Computed values

## NbOF3 in Aem2
r2SCAN+rVV10 results
linear pressure coefficient of E<sub>g</sub>: -28.3 meV/GPa
calculated volume deformation potential of the band gap a<sub>V</sub>: 1.05 eV
calculated slope of the minimum direct gap vs. ln(V/V<sub>0</sub>): 0.94 eV
K: 37.2 GPa

## Na3BO3 in P21/c
DFT (r2SCAN) results
linear pressure coefficient of E<sub>g</sub>: 91.0 meV/GPa
calculated volume deformation potential of the band gap a<sub>V</sub>: -5.15 eV
calculated slope of the minimum direct gap vs. ln(V/V<sub>0</sub>): -5.12 eV
K: 56.6 GPa

## K<sub>2</sub>HfF<sub>6</sub> in C2/c
DFT (r2SCAN) results
linear pressure coefficient of E<sub>g</sub>: 12.4 meV/GPa
calculated volume deformation potential of the band gap a<sub>V</sub>: -0.59 eV
calculated slope of the minimum direct gap vs. ln(V/V<sub>0</sub>): -0.46 eV
K: 47.4 GPa

## LiGaAs<sub>2</sub>O<sub>7</sub> in C2
DFT (r2SCAN) results
linear pressure coefficient of E<sub>g</sub>: 65.1 meV/GPa
calculated volume deformation potential of the band gap a<sub>V</sub>: -7.60 eV
calculated slope of the minimum direct gap vs. ln(V/V<sub>0</sub>): -7.00 eV
K: 117 GPa

## Rb<sub>2</sub>Nb<sub>3</sub>O<sub>5</sub>Cl<sub>7</sub> in C2/c
DFT (r2SCAN) results
linear pressure coefficient of E<sub>g</sub>: 30.2 meV/GPa
calculated volume deformation potential of the band gap a<sub>V</sub>: -0.85 eV
calculated slope of the minimum direct gap vs. ln(V/V<sub>0</sub>): -0.85 eV
K: 28.2 GPa

## HgCd<sub>2</sub>Te<sub>3</sub> in Cmc2<sub>1</sub>
r2SCAN+rVV10 results
linear pressure coefficient of E<sub>g</sub>: 69.8 meV/GPa
calculated volume deformation potential of the band gap a<sub>V</sub>: -2.97 eV
calculated slope of the minimum direct gap vs. ln(V/V<sub>0</sub>): -2.97 eV
K: 42.6 GPa

## Ba<sub>2</sub>OF<sub>2</sub> in P4<sub>2</sub>/mcm
DFT (r2SCAN) results
linear pressure coefficient of E<sub>g</sub>: -34.0 meV/GPa
calculated volume deformation potential of the band gap a<sub>V</sub>: 1.09 eV
calculated slope of the minimum direct gap vs. ln(V/V<sub>0</sub>): 1.31 eV
K: 32.1 GPa

## C10H18N2O8Zn in P21/c
r2SCAN+rVV10 results
linear pressure coefficient of E<sub>g</sub>: -23.8 meV/GPa
calculated volume deformation potential of the band gap a<sub>V</sub>: 0.45 eV
calculated slope of the minimum direct gap vs. ln(V/V<sub>0</sub>): 0.55 eV
K: 19.0 GPa